At the r2SCAN meta-GGA level, a vacancy of O next to interstitial H in rutile GeO2 in P42/mnm (charge +1, C2v symmetry, atom: the defect's H, with 3 Ge as neighbours) (remark: the H fills the vacancy) shows a single-atom (Einstein) wavenumber (stiffest axis, with all other atoms held) of 1272 cm-1, a single-atom (Einstein) wavenumber (middle axis, with all other atoms held) of 936 cm-1 and a single-atom (Einstein) wavenumber (softest axis, with all other atoms held) of 921 cm-1.